We ran PET-OMat-S+D3(BJ) (machine-learned potential) on Ge3Si (001) [P21/m, #11] (13.0 Å film, hydrogen-capped) and found that its surface energy relative to the bulk and H2 molecules is 0.392 J/m².
When SnGe3 (100) [C2, #5] (10.4 Å film, hydrogen-capped) is calculated with BEEF-vdW (remark: doubtful: it includes the strain energy of another functional's geometry), the surface energy relative to the bulk and H2 molecules is 0.479 J/m².
We ran PBEsol on the (10-10) surface of SiSn [P-3m1] (11.0 Å film, hydrogen-capped) and found that its surface energy relative to the bulk and H2 molecules is 0.283 J/m².
We ran LDA on Ge5Si (001) [C2/m, #12] (10.2 Å film, hydrogen-capped) (remark: doubtful: it includes the strain energy of another functional's geometry) and found that its surface energy relative to the bulk and H2 molecules is 0.420 J/m².
When Si (100) [P21/m, #11] (14.2 Å film, hydrogen-capped) is calculated with PBEsol, the surface energy relative to the bulk and H2 molecules is 0.140 J/m².
We ran MACE-MPA-0 (machine-learned potential) on Si3Ge2Sn (100) [I-4m2, #119] (8.0 Å film, hydrogen-capped) and found that its surface energy relative to the bulk and H2 molecules is 0.130 J/m².
We ran PBEsol on GeSi3 (001) [Pmmn, #59] (5.5 Å film, hydrogen-capped) (remark: doubtful: the cell's symmetry or starting geometry may have kept it from a lower structure) and found that its surface energy relative to the bulk and H2 molecules is 0.547 J/m².
When ST12 Ge (100) (5.9 Å film, hydrogen-capped) is calculated with optB88-vdW (remark: doubtful: it includes the strain energy of another functional's geometry), the surface energy relative to the bulk and H2 molecules is 0.415 J/m².
When the (100) surface of SnGe4Si [I-4m2] (6.1 Å film, hydrogen-capped) is calculated with MS1 (remark: doubtful: it includes the strain energy of another functional's geometry), the surface energy relative to the bulk and H2 molecules is 0.164 J/m².
When GeSi5 (010) [P21/m, #11] (7.7 Å film, hydrogen-capped) is calculated with LDA (remark: doubtful: it includes the strain energy of another functional's geometry), the surface energy relative to the bulk and H2 molecules is 0.123 J/m².
When Ge2Si3 (110) [C2/c, #15] (9.4 Å film, hydrogen-capped) is calculated with TM (remark: doubtful: it includes the strain energy of another functional's geometry), the surface energy relative to the bulk and H2 molecules is 0.299 J/m².
We ran optB86b-vdW on SnGeSi4 (100) [I-4m2, #119] (8.0 Å film, hydrogen-capped) (remark: doubtful: it includes the strain energy of another functional's geometry) and found that its surface energy relative to the bulk and H2 molecules is 0.344 J/m².
We ran r²SCAN+D3(BJ) on the (100) surface of Ge3Si2C [I-4m2] (7.4 Å film, hydrogen-capped) (remark: doubtful: it includes the strain energy of another functional's geometry) and found that its surface energy relative to the bulk and H2 molecules is -0.112 J/m².
We ran PBEsol on SnGe5 (010) [P21/m, #11] (8.2 Å film, hydrogen-capped) and found that its surface energy relative to the bulk and H2 molecules is 0.334 J/m².
We ran SevenNet-0 (machine-learned potential) on the (010) surface of SnSiGe2 [Imm2] (13.6 Å film, hydrogen-capped) and found that its surface energy relative to the bulk and H2 molecules is 0.204 J/m².
We ran r²SCAN+SOC on the (010) surface of Si2GeSn [Fmm2] (9.7 Å film, hydrogen-capped) (remark: doubtful: it includes the strain energy of another functional's geometry) and found that its surface energy relative to the bulk and H2 molecules is 0.300 J/m².